At the r2SCAN level, Ta2CoIrGe2 (Pm) shows an electron density of states mass of 2.6 m_e, an effective density of conduction states at 300 K of 1.1e+20 per cm³, a distance to the next conduction band of 0.03 eV, a hole mass of 1.3 m_e, a hole density of states mass of 2.1 m_e and an effective density of valence states at 300 K of 7.7e+19 per cm³.
According to r2SCAN, CaRhTeO6 (P312) has an electron density of states mass of 7.9 m_e, an effective density of conduction states at 300 K of 5.6e+20 per cm³, a distance to the next conduction band of its spin of 2.29 eV, a distance to the conduction bottom of the other spin of 2.12 eV, a hole mass of 2.5 m_e and a hole density of states mass of 1.6 m_e.
According to r2SCAN, Sc4SeS5 (C2/m) has an electron density of states mass of 1.3 m_e, an effective density of conduction states at 300 K of 3.8e+19 per cm³, a distance to the next conduction band of 1.48 eV, a hole mass of 0.94 m_e, a hole density of states mass of 1.6 m_e and an effective density of valence states at 300 K of 5e+19 per cm³.
According to r2SCAN+rVV10, LaCuTe2 (P2/m) has an electron density of states mass of 0.37 m_e, an effective density of conduction states at 300 K of 5.7e+18 per cm³, a distance to the next conduction band of 0.50 eV, a hole mass of 0.63 m_e, a hole density of states mass of 1.1 m_e and an effective density of valence states at 300 K of 2.7e+19 per cm³.
At the r2SCAN+U level, YCoTeO6 (P-31c) shows an electron density of states mass of 15 m_e, an effective density of conduction states at 300 K of 1.5e+21 per cm³, a distance to the next conduction band of 0.00 eV, a hole mass of 5.8 m_e, a hole density of states mass of 15 m_e and an effective density of valence states at 300 K of 1.5e+21 per cm³.
At the r2SCAN level, TlPbAlF6 (Imma) shows an electron density of states mass of 0.92 m_e, an effective density of conduction states at 300 K of 2.2e+19 per cm³, a distance to the next conduction band of 0.28 eV, a hole mass of 3.4 m_e, a hole density of states mass of 7.2 m_e and an effective density of valence states at 300 K of 4.8e+20 per cm³.
According to r2SCAN, Sr3Sm2PuN6 (C2/m) has an electron density of states mass of 4.2 m_e, an effective density of conduction states at 300 K of 2.1e+20 per cm³, a distance to the next conduction band of its spin of 0.01 eV, a distance to the conduction bottom of the other spin of 0.39 eV, a hole mass of 1.4 m_e and a hole density of states mass of 1.3 m_e.
At the r2SCAN level, LiGdO2 (P2_1/c) shows an electron density of states mass of 0.56 m_e, an effective density of conduction states at 300 K of 1.1e+19 per cm³, a distance to the next conduction band of its spin of 0.68 eV, a hole mass of 3.1 m_e, a hole density of states mass of 6.0 m_e and an effective density of valence states at 300 K of 3.7e+20 per cm³.
According to r2SCAN, Ta2RuPtSn2 (I-42d) has an electron density of states mass of 0.75 m_e, an effective density of conduction states at 300 K of 1.6e+19 per cm³, a distance to the next conduction band of 0.00 eV, a hole mass of 1.2 m_e, a hole density of states mass of 4.1 m_e and an effective density of valence states at 300 K of 2.1e+20 per cm³.
At the r2SCAN level, BiAlO3 (R-3c) shows an electron density of states mass of 1.0 m_e, an effective density of conduction states at 300 K of 2.7e+19 per cm³, a distance to the next conduction band of 1.19 eV, a hole mass of 1.1 m_e, a hole density of states mass of 3.6 m_e and an effective density of valence states at 300 K of 1.7e+20 per cm³.
According to r2SCAN+rVV10, C10H15N3O8 (P1) has an electron density of states mass of 8.9 m_e, an effective density of conduction states at 300 K of 6.6e+20 per cm³, a distance to the next conduction band of 0.26 eV, a hole mass of 8.4 m_e, a hole density of states mass of 11 m_e and an effective density of valence states at 300 K of 9.3e+20 per cm³.
According to r2SCAN+U, ErVF6 (Fm-3m) has an electron density of states mass of 2.9 m_e, an effective density of conduction states at 300 K of 1.3e+20 per cm³, a distance to the next conduction band of its spin of 2.11 eV, a distance to the conduction bottom of the other spin of 1.23 eV, a hole mass of 16 m_e and a hole density of states mass of 15 m_e.
At the r2SCAN+U level, La2ZnMoO6 (P-1) shows an electron density of states mass of 10 m_e, an effective density of conduction states at 300 K of 8.3e+20 per cm³, a distance to the next conduction band of its spin of 0.90 eV, a hole mass of 6.7 m_e, a hole density of states mass of 10 m_e and an effective density of valence states at 300 K of 8.5e+20 per cm³.
According to r2SCAN+U, VF2 (P4_2/mnm) has an electron density of states mass of 0.58 m_e, an effective density of conduction states at 300 K of 1.1e+19 per cm³, a distance to the next conduction band of its spin of 0.69 eV, a hole mass of 5.9 m_e, a hole density of states mass of 6.6 m_e and an effective density of valence states at 300 K of 4.3e+20 per cm³.
According to r2SCAN+rVV10, C17H19ClN2O (P-1) has an electron density of states mass of 7.3 m_e, an effective density of conduction states at 300 K of 5e+20 per cm³, a distance to the next conduction band of 0.16 eV, a hole mass of 32 m_e, a hole density of states mass of 11 m_e and an effective density of valence states at 300 K of 9.8e+20 per cm³.
At the r2SCAN+rVV10 level, In2Se2S (I41md) shows an electron density of states mass of 0.25 m_e, an effective density of conduction states at 300 K of 3e+18 per cm³, a distance to the next conduction band of 0.90 eV, a hole mass of 0.82 m_e, a hole density of states mass of 2.0 m_e and an effective density of valence states at 300 K of 7.2e+19 per cm³.